At the r2SCAN + SOC level, n-type conduction in YRhTeO6 [P-31c] shows a S at carrier concentration 1e+18 cm⁻³ and T = 600 K of -818 μV K⁻¹, a S at carrier concentration 1e+19 cm⁻³ and T = 600 K of -620 μV K⁻¹, a S at carrier concentration 1e+20 cm⁻³ and T = 600 K of -421 μV K⁻¹ and a S at carrier concentration 1e+21 cm⁻³ and T = 600 K of -221 μV K⁻¹. According to DFT-r2SCAN, La3IrO7 [Cmcm] has a calculated E_gap of 0.26 eV.